Simulation summary

Crystal	Symmetry	experiment	Theory	Result
HfS2	Fd-3m, cubic	HfS2 (hexagonal, P-3m1): density = 6.03 g/cm³ (theoretical density)	r2SCAN	mass density 5.80 g/cm^3; energy relative to the most stable decomposition products 9 meV/atom; energy of cohesion 5.89 eV atom⁻¹
AlCuTi2	P4/mmm, tetragonal	-	HSE06	mass density 5.06 g/cm^3
Sr2Hg	I4/mmm	-	anisotropic Eliashberg theory in PBEsol	Tc obtained by solving the anisotropic Eliashberg equations 0.0 K
In3Ga2Cl7	R3	-	the Bethe-Salpeter equation (on r2SCAN's bands)	Bethe-Salpeter binding energy Eb of the first singlet exciton 0.456 eV; splitting between the lowest singlet and the lowest bright exciton 0.000 meV